F1 P1 Sr1 Zn1 (P4/nmm) | DFT (PBEsol) | formation energy: -1.93 eV/atom
Cu1 Rh2 (I4/mcm) | MACE-MPA-0 (machine-learned potential) | formation energy: 0.26 eV/atom
Nb2 S5 Se3 W2 (P3m1) | PBE+D3(BJ) | formation energy: -0.90 eV/atom
Al3 O6 Sc1 (Cm) | r2SCAN meta-GGA (remark: doubtful: it includes the strain energy of another functional's geometry) | formation energy: -3.14 eV/atom
Nb3HfO8 (Immm) | r2SCAN meta-GGA | formation energy: -2.99 eV/atom
Bi2 Ge1 S7 Sb2 (P$\bar{3}$m1) | DFT-LDA (remark: doubtful: it includes the strain energy of another functional's geometry) | formation energy: -0.37 eV/atom
Ge5 Si3 (P3m1) | DFT (PBEsol) | formation energy: 0.02 eV/atom
N2 Nb1 Ti1 (P4/mmm) | PET-OMat-S (machine-learned potential) | formation energy: -1.33 eV/atom